DFT results

Task: estimate the PBEsol+DMFT result for MoW₃Se₇Te (space group P3m1).
Answer: largest local d moment surviving at long times in the paramagnet 0.000 Bohr magnetons and largest instantaneous d-shell moment m_inst 1.764 Bohr magnetons

Q: What does PBEsol+DMFT give for La₂OsRhSi₄ (space group Amm2)?
A: The largest local d moment surviving at long times in the paramagnet is 0.000 Bohr magnetons, the largest instantaneous d-shell moment m_inst is 1.171 Bohr magnetons and the quasiparticle mass renormalisation is 1.009.

Q: What does PBEsol+DMFT give for cubic BaFeO₃ (space group Pm3̄m) (-2.4% strain applied along the [111] axis)?
A: The largest local d moment surviving at long times in the paramagnet is 3.792 Bohr magnetons and the largest instantaneous d-shell moment m_inst is 3.950 Bohr magnetons.

Task: estimate the PBEsol+DMFT result for CaFe₂B₂ (space group I4/mmm) (under 2 GPa).
Answer: largest local d moment surviving at long times in the paramagnet 0.509 Bohr magnetons, largest instantaneous d-shell moment m_inst 1.733 Bohr magnetons and quasiparticle mass renormalisation 1.749